DFT results

TiWCP(11-20) surface [R3m], 7.8 Å thick layer | r²SCAN | work function φ 4.3 eV
HfSTe [P3m1], two-dimensional structure, 3L | LDA | work function φ 5.0 eV
B20 NiSi [P213], (110) surface, 9.5 Å film | GGA-PBEsol | work function φ 4.8 eV; vs expt.: NiSi (Pnma): work function 4.84 eV
W₂Mo(0 1 0) surface [Cmmm], 4.8 Å thick layer | r²SCAN | work function φ 4.0 eV
PdNiGeSi [Pmn21], (100) surface, 10.3 Å film | GGA-PBEsol | work function φ 4.7 eV
NiSe [R3m], (11-20) surface, 9.8 Å film | GGA-PBE | work function φ 4.9 eV
Ti₂CN(11-20) surface [R-3m], 8.9 Å thick layer | LDA | work function φ 4.0 eV
η-AuSn₄(0 0 1) surface [Ccce], 6.7 Å thick layer | GGA-PBEsol | work function φ 4.0 eV
FeW3 [Fm-3m], (110) surface, 4.4 Å film | GGA-PBEsol | work function φ 4.7 eV
rock-salt CdS(1 1 0) surface, 9.5 Å thick layer | GGA-PBE | work function φ 5.0 eV; vs expt.: CdS (wurtzite, P63mc): work function 4.4 eV (n-type)
SnGeSSe₃, point defect Al_Ge in a sheet, 16.7% Al doping | r²SCAN (remark: doubtful) | work function φ 6.2 eV
ReAg2Cl6 [R-3], sheet, 1 layer | LDA (remark: doubtful) | work function φ 5.9 eV